Simulation summary

crystal & space group & system & theory & remark & Si-29 contact hyperfine constant [MHz] & silicon-29 dipolar hyperfine coupling constant (A∥ − A_iso)/2 [MHz] \\
\hline
diamond cubic silicon & Fd-3m & C at an interstitial site (C_{i}), charge +1, spin 1/2, about C2v symmetry, nucleus: Si with 4 Si at 2.34 to 2.36 Å, 3.29 Å from the atom with the most spin, mean of 4 alike & HSE & the isotropic part lacks core polarization & -26.5 & -4.96 \\